Formula, Space group, Case, Method, Result
Cu2SnSb, P-6m2, -, TPSS, average DOS within approximately ±0.2 eV of the Fermi level 0.387 states/eV per atom
Fe3Ir, P4/mmm, "+3.6% biaxial strain in the (001) plane, other dimensions held", DFT-LDA, average DOS within approximately ±0.2 eV of the Fermi level 0.808 states/eV per atom; spin polarization near the Fermi level -14.25 %; largest single-site spin moment (m_max) 2.676 μB